{"formula": "hydroxylated m-HfO2(001) at a bridging OH coverage of 7.6 nm⁻²", "case": "Hf atom (in C2H6HfN; bonded to N, and to 4 O of the surface) of the adsorbed product of the step O-H* + (O)2Hf(NMe2)2* → (O)3Hf(NMe2)* + HNMe2 (earlier: Hf(NMe2)4 binds at O-H and loses NMe2 as HNMe2, then the grafted group loses NMe2 as HNMe2 to another O-H), 0.95 nm⁻² coverage", "xc": "r2SCAN ΔSCF on r2SCAN+rVV10 geometries", "remark": "not checked against measurements; the product may have lower forms; less sure for a transition metal in a compound", "XPS chemical shift of Hf 4f7/2 with respect to Hf bonded to 4 N in TDMAHf vapor [eV]": 0.24, "initial-state component of the Hf 4f7/2 CLS relative to Hf bonded to 4 N in gaseous TDMAH [eV]": 0.93, "final-state (screening) contribution to the Hf 4f7/2 core-level shift relative to Hf bonded to 4 N in gaseous Hf(NMe2)4 [eV]": -0.69}